Simulation summary

formula & space group & method & 5p-projected electron count per Sn site in the occupied bands & Sn 5p-band center vs. E$_F$ (occupied states) [eV] \\
\hline
orthorhombic SnAgCu & Immm & DFT-r2SCAN & 2.9 & -3.38 \\